Computed values

Cs5K3S2Se2 in #8 was studied in DFT-PBEsol, where its Voigt–Reuss–Hill shear modulus equals 5.89 GPa, its isotropic Young's modulus in the Voigt–Reuss–Hill (VRH) scheme equals 15.69 GPa, its maximum zone-centre vibrational frequency of the computational cell equals 172.8 cm-1, its enthalpy of mixing ΔH_mix from the R-3m end members Cs4SSe and K4SSe equals 23.83 meV atom⁻¹, its ν_VRH equals 0.333 and its speed of sound (longitudinal, polycrystalline) equals 2.652 km s⁻¹. Within rVV10, Ti3TeS5 in #8 is found to have a formation energy from the elements of -1.17 eV/atom. Mg6TeS5 in #157 was studied in DFT-r2SCAN, where its maximum zone-centre vibrational frequency of the computational cell equals 359.7 cm-1 and its enthalpy of mixing ΔH_mix from the P63mc end members MgTe and MgS equals 19.46 meV atom⁻¹. Bi4SeTe5 in #12 was studied in HSEsol, where its theoretical bandgap energy equals 0.64 eV. Within DFT-HSE06, NbAsP in #129 is found to have a theoretical bandgap energy of 0.00 eV. Within DFT-r2SCAN, Ba3SrNb2O9 in #164 (-4.5% (10-10) biaxial strain, out-of-plane dimension fixed) is found to have a lowest optical-branch frequency at the BZ center (negative for an imaginary mode) of -145.9 cm-1. Within DFT-PBEsol, CaAl2Te4 in #66 is found to have a formation energy from the elements of -0.76 eV/atom. CsCuF5 in Immm was studied in DFT-r2SCAN, where its lowest optical-branch frequency at the BZ center (negative for an imaginary mode) equals 66.26 cm-1.